DFT results

crystal; symmetry; case; theory; remark; result
amorphous indium gallium oxide with an atomic In:Ga ratio of 2:1; -; "O atom (neighbours Ga at 1.88 Å (which has 5 O), In at 2.06 Å (5 O), In at 2.29 Å (6 O), In at 2.39 Å (6 O); 2.56 Å from the defect) at interstitial H (charge -1; as H on metal; nearest metals In at 1.7 Å, Ga at 2.6 Å, In at 2.8 Å, In at 3.0 Å and In at 3.4 Å)"; r2SCAN; "not checked against measurements; a learned potential made the glass; usually not the lowest form at this charge; includes a lasting rearrangement of the glass; without the cell's charged background, about 0.2 eV higher per unit of positive charge; with the core hole its sign may differ"; "initial-state O 1s core-level binding energy shift relative to the O average in the defect-free film -0.06 eV; O 1s binding energy shift in the initial-state approximation, relative to the same atom without the defect -0.54 eV"
antipolar orthorhombic (Pbca) Hf0.5Zr0.5O2 with Sc on 6.25% of the cation sites and H on 3.12% of the anion sites; -; stress-free, one quasi-random Hf15Zr15Sc2O62H2 cell; HSE06 on r²SCAN+rVV10 geometries; not checked against measurements; relative energy (polar Pca2_1 phase = 0) -6.8 meV per formula unit
bilayer of H-MoSTe (S-Mo-Te from the bottom) on H-MoSTe (Te-Mo-S from the bottom) in AbA BaB stacking; -; registry given bottom first, anions in caps; rev-vdW-DF2 with spin-orbit coupling; not checked against measurements; "energy of the valence band top at the Gamma point measured from the vacuum level above -3.924 eV; fraction of the VBM state localized on layer 1 from the bottom 50 %; fraction of the VBM state localized on layer 2 from the bottom 50 %; E_CBM(0.56 Γ→K) − E_vac (top side) -3.591 eV; layer 1 character of the conduction-band minimum (bottom layer = 1) 50 %; layer 2 character of the conduction-band minimum (bottom layer = 1) 50 %"
isolated Ta adatom on Cu(110) under 3% biaxial tensile strain; -; -; r²SCAN+rVV10; the adatom is metastable, as it's lower once it enters or rearranges the surface; "d(ad–Cu), shortest, most stable site 2.41 Å; Δz from the clean surface's topmost atom, at the most stable binding site 1.10 Å; atoms-in-molecules (AIM) charge at the lowest-energy site 0.78 e; unsigned Hirshfeld spin moment of the adatom in its ground-state adsorption site 1.10 μB"
gas-phase oxidative addition Cu(hfac) + HCl → CuH(hfac)Cl; -; hfac: hexafluoroacetylacetonate; ωB97X-D3(BJ); "a species has a lower, rearranged form; a species is a high-lying triplet, not what would really form"; Hirshfeld charge on Cu in the product 0.59 e
conversion of adsorbed CH₃CH₂OH to adsorbed CH₂CH₂OH plus adsorbed hydrogen on Rh(111) covered beforehand by 1.3 hfac per nm²; -; 1.57 nm² cell, hfac: hexafluoroacetylacetonate; RPBE//rev-vdW-DF2; any barrier to entering the layer is left out; Ea,app (from the gas-phase reactant) 0.71 eV
clean β2(2×4) reconstruction of InAs(001); -; "reaction AsH3(g) → AsH2* + H* (dissociative adsorption; AsH2 goes to the In atom and H to the As atom) at a threefold atom at the trench's edge and the dimer atom that it bears (bare In and bare As), 2.96 nm² surface cell"; r²SCAN+rVV10; this method missed its lab check on barriers; "transition-state energy relative to the adsorbed state 1.01 eV; TS energy vs. separated reactants 0.44 eV; backward reaction barrier 1.29 eV"
P(CH3)2 adsorbed on Al/Cu-terminated η2-CuAl(001) (axes b < c < a); -; -; optB88-vdW//rev-vdW-DF2; the same calculation in rev-vdW-DF2 missed its lab check; ΔE_form with CH₄, PH₃ and H₂ gases as the energy reference -0.67 eV
amorphous indium gallium oxide with an atomic In:Ga ratio of 1:2; -; O atom (bonded to 3 Ga at 1.89 to 1.94 Å), undefected host, quenched structure no. 5; LAK on r²SCAN geometries; "such values missed their lab check; a learned potential made the glass"; C_Q (e²qQ/h) of ¹⁷O 3.11 MHz
protonolysis reaction MoO(CH₃O)₃Cl(g) + CH₃OH(g) → MoO(CH₃O)₄(g) + HCl(g); -; -; ωB97M-V//ωB97X-D3(BJ); this method missed its lab check on transition metals' reaction enthalpies; "ΔH of reaction at 298 K 23.9 kJ/mol; reaction Gibbs energy ΔrG at 100 °C and 1 bar 35.0 kJ/mol; reaction Gibbs energy ΔrG at 200 °C and 1 bar 38.0 kJ/mol; reaction Gibbs energy ΔrG at 300 °C and 1 bar 40.9 kJ/mol; reaction Gibbs energy ΔrG at 400 °C and 1 bar 43.8 kJ/mol"
bare Ir(111) substrate; -; ordered monolayer of the carboxylic acid C5H10O2 (R-COOH → RCOO* + ½ H2, R = butyl), coverage 3.93 molecules nm⁻², 1 per surface cell; BEEF-vdW on rev-vdW-DF2 geometries; "not checked against measurements; a thicker slab probably binds a little more strongly"; energy change per molecule on reaction of the gas with the uncoated surface (negative if energy is released) -0.70 eV
amorphous indium gallium zinc oxide with an atomic ratio of In:Ga:Zn = 2:1:1; -; "O atom (bonded to 3 In and 1 Zn; 2.94 Å from the defect) at an O vacancy with one H 2.6 Å away (charge -1; as H on metal; the missing O was bonded to 1 In, 1 Ga and 2 Zn; the metals nearest to the vacant site are Ga at 1.6 Å, In at 1.7 Å, Zn at 2.2 Å, Zn at 2.3 Å and Zn at 3.6 Å)"; LAK on r²SCAN geometries; "such values missed their lab check; a learned potential made the glass; metals trap two of the electrons, and in HSE06 such forms are almost never as stable as charge +1"; C_Q (e²qQ/h) of ¹⁷O -2.15 MHz
bare β-Ga2O3(010); -; reacted SiH(NMe2)3 (split into C4H12N2Si (on Ga and O), H (on Ga) and C2H6N (on Ga)), coverage 0.73 per nm²; r²SCAN on r²SCAN+rVV10 geometries; "the surface is metastable, as it has a lower form; other products may be lower"; change in the vacuum energy level from the adsorbate-free to the adsorbate-covered surface -1.14 eV
amorphous gallium zinc oxide with an atomic Ga:Zn ratio of 5:1; -; "O atom (bonded to 3 Ga; 3.83 Å from the defect) at an O vacancy with two H 2.7 and 4.2 Å away (charge +2; as one H on metal and a hydroxyl; the missing O was bonded to 3 Ga; the metals nearest to the vacant site are Ga at 2.0 Å, Ga at 2.1 Å, Ga at 2.4 Å, Ga at 2.8 Å and Ga at 3.4 Å)"; r2SCAN; "such values missed their lab check; a learned potential made the glass"; "C_Q (e²qQ/h) of ¹⁷O 5.71 MHz; quadrupole asymmetry parameter η 0.28"
clean (2×2) adatom-reconstructed Si(111) surface, with rest atoms, after uptake of 15.6 Cl atoms/nm²; -; reaction HCl(g) → Cl(surface) + 1/2 H2(g), 1.53 nm² surface cell; HSE06//r²SCAN+rVV10; "r2SCAN+rVV10 missed its lab check on metals; a rebuilt layer, which a real surface needn't reach"; mean energy change of the reaction on going from zero to this coverage -0.87 eV
inward transport of C at the Si-terminated RhSi(011) surface (MnP structure type); -; b < a < c, C coverage 1.3 nm⁻², from the lowest-energy adsorption site to the lowest-energy site at depth ≤ 2.15 Å; rev-vdW-DF2; "not checked against measurements; a lower route may have been missed"; "overall barrier height excluding zero-point energy 1.53 eV; zero-point energy (ZPE) contribution to the activation barrier -0.03 eV; pre-exp. factor (300 °C) 6.9e+12 s⁻¹"
Mo₂C; Pbcn, No. 60; Li in solid solution, chemical-potential range limited by precipitation of the pure elements or by vacancies forming spontaneously, without other compounds as competing phases; PBEsol on r²SCAN geometries; the same calculation in r2SCAN missed its lab check; "equilibrium activation energy Q for diffusion via Mo vacancies in the Mo-rich limit, measured from its lowest-energy site 5.63 eV; C-rich equilibrium activation enthalpy of diffusion via V_Mo, with its most stable site as the zero of energy 5.33 eV"
amorphous indium gallium zinc oxide with an atomic ratio of In:Ga:Zn = 1:1:2; -; "O atom (bonded to 1 In, 1 Ga and 2 Zn; 3.34 Å from the defect) at an O vacancy with one H 4.8 Å away (charge -1; as H on metal; the missing O was bonded to 1 In and 2 Zn; the metals nearest to the vacant site are In at 1.4 Å, Zn at 2.0 Å, Zn at 2.5 Å, Zn at 3.1 Å and Zn at 3.3 Å)"; LAK on r²SCAN geometries; "such values missed their lab check; a learned potential made the glass; metals trap two of the electrons, and in HSE06 such forms are almost never as stable as charge +1"; C_Q (e²qQ/h) of ¹⁷O -3.46 MHz
reaction of HF₂⁻(aq) with the low-k SiOCH model cluster Si(OH)₃-CH₃ that cleaves the Si–C bond; -; cluster-continuum, 1 added explicit waters, etchant at 1 M, addition–elimination via an adduct; r²SCAN-D4/SMD//B3LYP-D4; "this method missed its lab check; B3LYP-D4 and ωB97M-V disagree, so the saddle may be misplaced; with so few waters the barrier may be far off"; "largest free energy barrier at 25 °C measured from the reactants or any preceding minimum 135.2 kJ/mol; log10(k_Eyring/s⁻¹) per bond at 25 °C with 1 mol/L etchant -10.9"
hydroxylated bixbyite Y₂O₃(111) with 3.1×10¹⁴ cm⁻² bridging OH groups; -; reaction O-H* + WF6 → O-WF5* + HF (first ligand exchange), 1.94 nm² surface cell; r²SCAN+rVV10; "this method missed its lab check on barriers; a higher saddle may lie on the way; other bonds change too"; "TS energy vs. separated reactants -1.74 eV; Eb,rev referenced to the adsorbed products 1.57 eV"
amorphous In-Zn oxide (In:Zn = 2:1); -; "In atom (neighbours O at 2.11, 2.20, 2.20 and 2.23 Å; H at 1.80 Å; nearest metal In at 3.14 Å; 1.8 Å from the defect) at an O vacancy holding one H (charge +1; as H on metal; the missing O was bonded to 3 In and 1 Zn; nearest metals In at 2.3 Å, In at 2.4 Å, In at 2.4 Å, Zn at 2.7 Å and In at 2.9 Å)"; r2SCAN; "not checked against measurements; a learned potential made the glass; the structure isn't a minimum in HSE06; includes a lasting rearrangement of the glass; without the cell's charged background, about 0.2 eV higher per unit of positive charge; with the core hole its sign may differ"; "initial-state In 1s core-level binding energy shift relative to the In average in the defect-free film 0.36 eV; In 1s binding energy shift in the initial-state approximation, relative to the same atom without the defect 0.00 eV"
Mo(NH2)(PF3)4 adsorbed on Mo/N-terminated β-Mo2N(001); -; -; optB88-vdW//rev-vdW-DF2; "the same calculation in rev-vdW-DF2 missed its lab check; some starts fell apart, so it may be short-lived"; E_f [Mo(s)/HF(g)/PH₃(g)/NH₃(g)/H₂(g) references] -11.74 eV
ZnO (P63mc) with Nb on 1.39% of the Zn sites (5.9×10²⁰ cm⁻³); -; periodic array of neutral dopants, at the undoped r2SCAN lattice, site symmetry m, no spin-orbit coupling; r2SCAN; "not checked against measurements; another form is close in energy, and other methods may prefer it"; "energy shift on doping of the lowest component of the split valence band maximum in the majority-spin channel -0.296 eV; spectral weight of the lowest level of the split valence band edge (majority spin) 16 %; shift due to doping of the second-lowest majority-spin level arising from the splitting of the valence band maximum (VBM) 0.051 eV; majority-spin spectral weight of the second-lowest level of the split valence band edge 74 %"
amorphous indium gallium oxide with an atomic In:Ga ratio of 1:1; -; O atom (bonded to 2 In and 1 Ga at 1.79 to 2.17 Å), undefected host, quenched structure no. 7; r²SCAN with semicore states; "such values missed their lab check; a learned potential made the glass"; C_Q (e²qQ/h) of ¹⁷O 5.42 MHz